Simulation summary

FeInO₄ (P2₁/c) by MACE-MPA-0 (machine-learned potential) (remark: without LO-TO splitting) => top optical phonon 527 cm⁻¹